Calculated properties

## orthorhombic hafnium oxide (Pca2_1, #29), +1.5% biaxial strain in the (001) plane
PBEsol results
energy relative to the unstrained structure: 6.854 meV/atom
half-trace of the in-plane stress tensor (compression negative): 6.856 GPa